Computed values

Q: What does ωB97X-D3(BJ) give for gaseous TeH(NHMe)⁻ (doublet, in loosely held pieces, anion of: hydrido(methylamido)tellurium)?
A: The Te partial atomic charge (Hirshfeld) is -0.77 e and the Hirshfeld atomic spin population of tellurium is 0.00.

Q: What does ωB97X-D3(BJ) give for gaseous Te(tBu)F (name: (tert-butyl)fluorotellurium)?
A: The Te partial atomic charge (Hirshfeld) is 0.22 e, the net Hirshfeld charge on the tert-butyl fragment is 0.02 e and the F partial atomic charge (Hirshfeld) is -0.24 e.

Task: estimate the ωB97X-D3(BJ) result for gaseous TeH(OEt) (name: ethoxohydridotellurium).
Answer: Te partial atomic charge (Hirshfeld) 0.17 e, net Hirshfeld charge on the single-atom hydrogen ligand of the central tellurium 0.00 e and Hirshfeld partial charge of the ethoxo group -0.17 e

Task: estimate the ωB97X-D3(BJ) result for gaseous TeOBr2⁺ (doublet, cation of: dibromooxotellurium).
Answer: Te partial atomic charge (Hirshfeld) 0.79 e, O partial atomic charge (Hirshfeld) -0.07 e, Hirshfeld partial charge on each bromine atom 0.14 e, Hirshfeld atomic spin population of tellurium 0.03, Hirshfeld atomic spin population of oxygen 0.89 and Hirshfeld ρ_s per Br atom 0.04

Q: What does ωB97X-D3(BJ) give for gaseous TeO2Cl⁺ (singlet, rearranged, cation of: chlorodioxotellurium)?
A: The Te partial atomic charge (Hirshfeld) is 1.12 e, the least positive oxygen partial atomic charge (Hirshfeld) is -0.19 e, the most positive O net atomic charge by Hirshfeld partitioning is -0.13 e and the Cl partial atomic charge (Hirshfeld) is 0.20 e.

Q: What does ωB97X-D3(BJ) give for gaseous Te(NHMe)2⁺ (doublet, cation of: bis(methylamido)tellurium)?
A: The Te partial atomic charge (Hirshfeld) is 0.66 e, the least positive Hirshfeld charge on one methylamido ligand is 0.11 e, the most positive Hirshfeld charge on one methylamido ligand is 0.23 e, the Hirshfeld atomic spin population of tellurium is 0.54, the lowest Hirshfeld spin population on one methylamido ligand is 0.04 and the highest Hirshfeld spin population on one methylamido ligand is 0.41.

Task: estimate the ωB97X-D3(BJ) result for gaseous Te(iPr)2⁻ (doublet, in loosely held pieces, anion of: diisopropyltellurium) (remark: the ion is at best metastable).
Answer: Te partial atomic charge (Hirshfeld) -0.58 e and Hirshfeld atomic spin population of tellurium 0.02

Task: estimate the ωB97X-D3(BJ) result for gaseous Te(NH2) (name: amidotellurium).
Answer: Te partial atomic charge (Hirshfeld) 0.02 e, net charge on the amido ligand from Hirshfeld population analysis -0.02 e, Hirshfeld atomic spin population of tellurium 0.80 and Hirshfeld spin population on the NH2 ligand 0.20

Q: What does ωB97X-D3(BJ) give for gaseous Te(NHMe)2 (name: bis(methylamido)tellurium)?
A: The Te partial atomic charge (Hirshfeld) is 0.21 e and the Hirshfeld charge on each methylamido ligand is -0.11 e.

Task: estimate the ωB97X-D3(BJ) result for gaseous TeOCl⁻ (singlet, anion of: chlorooxotellurium) (remark: a ground state's spin is unsure).
Answer: Te partial atomic charge (Hirshfeld) -0.06 e, O partial atomic charge (Hirshfeld) -0.56 e and Cl partial atomic charge (Hirshfeld) -0.39 e

Task: estimate the ωB97X-D3(BJ) result for gaseous Te(NMe2) (name: (dimethylamido)tellurium).
Answer: Te partial atomic charge (Hirshfeld) 0.00 e, Hirshfeld charge of the dimethylamido group 0.00 e, Hirshfeld atomic spin population of tellurium 0.69 and Hirshfeld spin population on the dimethylamido ligand 0.31

Task: estimate the ωB97X-D3(BJ) result for gaseous Te(tBu)2⁺ (doublet, cation of: bis(tert-butyl)tellurium).
Answer: Te partial atomic charge (Hirshfeld) 0.56 e, Hirshfeld charge on each tert-butyl ligand 0.22 e, Hirshfeld atomic spin population of tellurium 0.89 and Hirshfeld spin population on each tert-butyl ligand 0.06